Calculated properties

C₆H₅IN₂ [P-1, No. 2] by rVV10 (remark: doubtful) → hole mass (harmonic mean over directions) 2.867 m_e
Lu₂Zr₂S₇ [Fd-3m, No. 227] by PBEsol → energy of formation -1.56 eV/atom
Sc4CP2 [I4/mmm] by HSEsol → density of states within about 0.2 eV of the Fermi level 0.624 states/eV per atom
Co₄PtNi₃ [C2/m, No. 12], -1.5% isotropic strain within the (100) plane by PBEsol → volume 10.9 Å³/atom
InTe₂ [P-3m1, No. 164] by HSE06 → elastic Debye temperature 149.9 K
In₂O₃ [Cmc2₁, No. 36], +1.5% isotropic strain within the (001) plane by PBEsol → calculated smallest direct gap 1.123 eV; vs measured: unstrained In2O3 (Ia-3): band gap = 2.6 eV
MoTiSe₃Te [Cm, No. 8] by r2SCAN-L → density of states within about 0.2 eV of the Fermi level 0.675 states/eV per atom
Mg6SeS2Te3 [P31m], +1% biaxial strain in the (0001) plane by TASK → mean electron mass 0.31 m_e